At the HSE06@PBE level, Ge2As2Te5 (space group P-3m1, trigonal) (+0.8% biaxial strain in the (0001) plane) shows a calculated bandgap of 0.44 eV.